compound & symmetry & case & functional & remark & VBM depth below vacuum [eV] \\
\hline
gallium aluminum antimonide GaAl$_{2}$Sb$_{3}$ & Cc & (010) face, 6.5 Å thin film & r²SCAN & - & 5.08 \\
Pb$_{3}$SeTe$_{2}$(100) slab & Pmmn & 4.5 Å thin film & r²SCAN & - & 4.74 \\
Cs2MgI4 & I4/mmm & (100) surface, 11.6 Å film & r²SCAN & - & 5.35 \\
barium calcium sulfide BaCaS$_{2}$ & P6$_{3}$/mmc & (11$\bar{2}$0) face, 10.4 Å thin film & HSE & - & 4.40 \\
AuAsO$_{3}$(100) slab & C2/m & 9.7 Å thin film & HLE17 & - & 7.57 \\
disilicon carbide(110) slab & I4$_{1}$/amd & 4.6 Å thin film & r²SCAN & - & 5.34 \\
cesium strontium lead selenide Cs$_{2}$SrPb$_{2}$Se$_{4}$ & C2/m & (100) face, 8.3 Å thin film & r2SCAN+rVV10 & - & 4.54 \\
In$_{2}$BiSb$_{3}$Te$_{9}$ & Cm & two-dimensional structure, N = 2 layers & r2SCAN+D3(BJ) & - & 5.10 \\
Cu2SnS2Se & Cmc21 & (110) surface, 11.6 Å film & r²SCAN & - & 5.08 \\
zirconium trisulfide & P2$_{1}$/m & two-dimensional structure, N = 2 layers & HSE06@PBE & - & 6.49 \\
HgZn4SeTe4 & R3m & (11-20) surface, 6.4 Å film & HSE & - & 5.75 \\
neodymium oxysulfide(10$\bar{1}$1) slab & P$\bar{3}$m1 & 9.0 Å thin film & GGA-PBEsol & - & 1.70 \\
GaIn$_{3}$N$_{2}$As$_{2}$(010) slab & Cm & 7.7 Å thin film & GGA-PBEsol & - & 5.06 \\
cesium zinc indium phosphide CsZnInP$_{2}$ & C2/m & (010) face, 8.3 Å thin film & r2SCAN+D3(BJ)-ATM & - & 3.80 \\
CdPb$_{3}$SSe$_{3}$ & - & two-dimensional structure & r²SCAN & doubtful & 4.77 \\
Pt$_{2}$VS$_{3}$Se$_{3}$ & Cm & two-dimensional structure, thickness 1 layer & r2SCAN+D3(BJ) & doubtful & 5.46 \\